Q: What does rev-vdW-DF2 give for a single Si adatom on θ-TaN(0001), with a full layer of NH in the places of the next N (remark: an idealized termination)?
A: The d_TS(ad–N), shortest, lowest-barrier hop is 1.90 angstrom, the height above the topmost atom of the clean surface at the saddle point of the lowest-barrier hop is 0.26 angstrom, the Bader charge at the transition state of the lowest-barrier hop is 1.48 e and the adatom spin moment magnitude (Hirshfeld) at the lowest-barrier hopping saddle point is 0.00 Bohr magnetons.

Q: What does r2SCAN+rVV10 give for a Ni monomer on bare AlN(10-10) (remark: functionals disagree on its spin)?
A: The d_TS(ad–N), shortest, lowest-barrier hop is 1.86 angstrom, the height above the topmost atom of the clean surface at the saddle point of the lowest-barrier hop is 1.59 angstrom, the Bader charge at the transition state of the lowest-barrier hop is -0.12 e and the adatom spin moment magnitude (Hirshfeld) at the lowest-barrier hopping saddle point is 0.35 Bohr magnetons.